First-principles data

* niccolite (nickel arsenide), P = 10 GPa: DFT-PBEsol unit-cell parameter a 3.533 Å, length of lattice vector c 4.853 Å, density 8.460 g/cm3, mean nearest-neighbour distance 2.373 Å, min. As–1NN distance 2.373 Å, longest center-to-vertex distance in the As coordination polyhedron 2.373 Å [experiment: NiAs (niccolite, hexagonal, P63/mmc) at ambient pressure: density = 7.77 g/cm³; NiAs (nickeline, P63/mmc) at ambient pressure: a = 3.602, c = 5.009 Å]
* cubic BaSnO3 (space group Pm-3m), -1.5% biaxial strain in the (111) plane: DFT-r2SCAN unit-cell parameter a 4.107 Å, density 7.288 g/cm3, mean nearest-neighbour distance 2.219 Å, min. Sn–1NN distance 2.054 Å, longest center-to-vertex distance in the Sn coordination polyhedron 2.054 Å, strain perpendicular to the (111) plane 0.952 % [experiment: unstrained BaSnO3 (cubic, Pm-3m): a = 4.117 Å, density = 7.24 g/cm³ (298 K)]
* Hf$_{3}$GeO$_{8}$ (space group Cmmm, no. 65): DFT-r2SCAN unit-cell parameter a 7.054 Å, unit-cell edge length b 9.955 Å, length of lattice vector c 3.507 Å, density 9.927 g/cm3, mean nearest-neighbour distance 2.123 Å, min. O–1NN distance 2.097 Å
* ordered SnS$_{0.5}$Se$_{1.5}$ (space group P$\bar{3}$m1, no. 164), +1.5% biaxial strain parallel to (0001): PBE+D3(BJ) unit-cell parameter a 3.855 Å, length of lattice vector c 23.41 Å, density 5.582 g/cm3, mean nearest-neighbour distance 2.703 Å, min. S–1NN distance 2.643 Å, longest center-to-vertex distance in the S coordination polyhedron 2.643 Å
* Sn2WMoS8 (space group Pmm2), -3% uniaxial strain along [100]: PBE+D3(BJ) unit-cell parameter a 3.266 Å, unit-cell edge length b 11.13 Å, length of lattice vector c 6.418 Å, density 5.505 g/cm3, mean nearest-neighbour distance 2.438 Å, min. Mo–1NN distance 2.374 Å
* Ti5NbC3N3 (space group Cm): DFT-r2SCAN unit-cell parameter a 10.13 Å, unit-cell edge length b 3.048 Å, length of lattice vector c 8.646 Å, density 5.646 g/cm3, mean nearest-neighbour distance 2.117 Å, β (conventional cell) 115.3 °
* portlandite CaH$_{2}$O$_{2}$: PBE+D3(BJ) unit-cell parameter a 3.588 Å, length of lattice vector c 4.756 Å, density 2.320 g/cm3, mean nearest-neighbour distance 1.252 Å [experiment: a = 3.6, c = 4.9 Å (CdI2 type), density = 2.23 g/cm³ (portlandite)]
* gallium antimonide: DFT-r2SCAN unit-cell parameter a 6.134 Å, density 5.512 g/cm3, mean nearest-neighbour distance 2.656 Å [experiment: a = 6.096 Å (zincblende, 298 K), density = 5.614 g/cm³ (zincblende)]
* GeSe, sheet, +1% uniaxial strain in its plane, at right angles to a shortest lattice vector: DFT-PBEsol unit-cell parameter a 3.927 Å, unit-cell edge length b 4.091 Å, mean nearest-neighbour distance 2.507 Å, thickness between the outermost atoms 2.638 Å, min. Se–1NN distance 2.507 Å, longest center-to-vertex distance in the Se coordination polyhedron 2.661 Å
* ScIn$_{4}$AlN$_{6}$ (space group Cm, no. 8), +1% uniaxial strain parallel to [100]: DFT-PBE unit-cell parameter a 12.91 Å, unit-cell edge length b 3.476 Å, length of lattice vector c 8.227 Å, density 5.727 g/cm3, mean nearest-neighbour distance 2.071 Å, min. Al–1NN distance 1.928 Å
* BeZnO$_{2}$ (space group Pmn2$_{1}$, no. 31), -2% biaxial strain parallel to (001): DFT-PBE unit-cell parameter a 2.878 Å, unit-cell edge length b 5.294 Å, length of lattice vector c 4.803 Å, density 4.828 g/cm3, mean nearest-neighbour distance 1.719 Å, min. Be–1NN distance 1.600 Å
* ordered KCl$_{0.5}$Br$_{0.5}$ (space group R$\bar{3}$m, no. 166), +0.75% biaxial strain parallel to (0001): DFT-PBEsol unit-cell parameter a 4.537 Å, length of lattice vector c 21.94 Å, density 2.465 g/cm3, mean nearest-neighbour distance 3.170 Å, min. Br–1NN distance 3.246 Å, longest center-to-vertex distance in the Br coordination polyhedron 3.246 Å
* ordered Cd$_{0.625}$Hg$_{0.375}$Te (space group Pm, no. 6), -3% biaxial strain parallel to (010): DFT (LDA) unit-cell parameter a 7.621 Å, unit-cell edge length b 4.713 Å, length of lattice vector c 14.47 Å, density 6.982 g/cm3, mean nearest-neighbour distance 2.752 Å, min. Hg–1NN distance 2.749 Å
* SrPb$_{3}$ (space group Pm$\bar{3}$m, no. 221), +1% biaxial strain parallel to (111): DFT-r2SCAN unit-cell parameter a 5.033 Å, density 9.242 g/cm3, mean nearest-neighbour distance 3.539 Å, min. Pb–1NN distance 3.539 Å, longest center-to-vertex distance in the Pb coordination polyhedron 3.578 Å, strain perpendicular to the (111) plane -0.649 %
* TiTa5Ru6 (space group P2/m), -3% biaxial strain in the (010) plane: DFT-r2SCAN unit-cell parameter a 5.247 Å, unit-cell edge length b 4.498 Å, length of lattice vector c 7.713 Å, density 14.30 g/cm3, mean nearest-neighbour distance 2.575 Å, min. Ru–1NN distance 2.506 Å
* Lu$_{2}$Ni$_{12}$As$_{7}$ (space group P$\bar{6}$, no. 174): DFT-PBE unit-cell parameter a 9.328 Å, length of lattice vector c 3.798 Å
* PbPdHfO$_{4}$ (space group I4mm, no. 107): rVV10 unit-cell parameter a 3.722 Å, length of lattice vector c 14.48 Å, density 9.206 g/cm3, mean nearest-neighbour distance 2.050 Å
* AsSb$_{3}$Se$_{3}$Te$_{3}$ (space group Cm, no. 8), P = 6 GPa: PBE+D3(BJ) unit-cell parameter a 14.00 Å, unit-cell edge length b 3.925 Å, length of lattice vector c 8.995 Å, density 7.127 g/cm3, mean nearest-neighbour distance 2.698 Å, min. As–1NN distance 2.566 Å
* SiGe (space group Pmma): DFT-PBEsol unit-cell parameter a 3.927 Å, unit-cell edge length b 3.936 Å, length of lattice vector c 5.548 Å, density 3.900 g/cm3, mean nearest-neighbour distance 2.388 Å, min. Ge–1NN distance 2.407 Å
* FeCoPtNi (space group Pmm2), +0.8% uniaxial strain along [010]: DFT-PBEsol unit-cell parameter a 2.604 Å, unit-cell edge length b 3.534 Å, length of lattice vector c 5.197 Å, density 12.79 g/cm3, mean nearest-neighbour distance 2.501 Å, min. Fe–1NN distance 2.506 Å
* MoVC$_{2}$ (space group Pmma, no. 51), +1.5% biaxial strain parallel to (010): DFT-PBE unit-cell parameter a 5.606 Å, unit-cell edge length b 2.858 Å, length of lattice vector c 5.077 Å, density 6.977 g/cm3, mean nearest-neighbour distance 2.167 Å, min. V–1NN distance 2.155 Å
* BiSbTe$_{4}$ (space group P$\bar{6}$m2, no. 187): PBE+D3(BJ) unit-cell parameter a 4.054 Å, length of lattice vector c 13.01 Å, density 7.545 g/cm3, mean nearest-neighbour distance 3.108 Å
* Al$_{3}$As$_{2}$Sb (space group P3m1, no. 156), -1.5% uniaxial strain parallel to [0001]: DFT-PBEsol unit-cell parameter a 4.145 Å, length of lattice vector c 9.987 Å, density 3.940 g/cm3, mean nearest-neighbour distance 2.480 Å, min. As–1NN distance 2.445 Å, longest center-to-vertex distance in the As coordination polyhedron 2.503 Å
* WHfO$_{4}$ (space group Cmmm, no. 65): DFT-PBE unit-cell parameter a 6.824 Å, unit-cell edge length b 6.998 Å, length of lattice vector c 3.066 Å, density 9.670 g/cm3, mean nearest-neighbour distance 2.045 Å, min. W–1NN distance 2.018 Å